First-principles data

crystal	symmetry	case	theory	remark	result
C	Fd-3m	Co on C's site, charge 0, spin 1/2, about C2v symmetry, nucleus: C with 4 C at 1.54 to 1.55 Å, 2.99 Å from the atom with the most spin, mean of 4 alike	r²SCAN on HSE06 geometries	in a test radical the isotropic part was over 25% off the all-electron value	isotropic ¹³C hyperfine coupling constant 5.72 MHz; ¹³C anisotropic hyperfine parameter b (A∥ = a + 2b) 0.80 MHz
4H-SiC	-	Be-Ti pair (Be_Si–Ti_Si), 4H polytype, charge 0, spin 1, on the hexagonal site of Si and the quasi-cubic site of Si, about Cs symmetry, nucleus: C with 4 Si at 1.89 to 1.90 Å, 3.01 Å from the atom with the most spin, mean of 2 alike	DD-PBE0 on HSE06 geometries	-	isotropic ¹³C hyperfine coupling constant 3.87 MHz; ¹³C anisotropic hyperfine parameter b (A∥ = a + 2b) 3.92 MHz; Voronoi spin population of the atom 0.070 electrons